Computed values

HfAlNbN3 (P-3m1), P-3m1 order with 0% unlike pairs by PBEsol => mean atomic volume 10.2 Å3/atom
Ag3CuSe2 (R32), biaxial ε_∥ = -0.5%, (11-20) plane by vdW-DF-C09 => mean atomic volume 20.9 Å3/atom